Calculated properties

* InGaZnO4 (amorphous, quench rate = 3 K/ps), O atom (bonded to 1 Ga and 2 Zn at 1.79 to 1.95 Å), pristine, quenched model 5: LAK on r2SCAN geometries (remark: such values missed their lab check; a learned potential made the glass) C_Q(¹⁷O) 4.42 MHz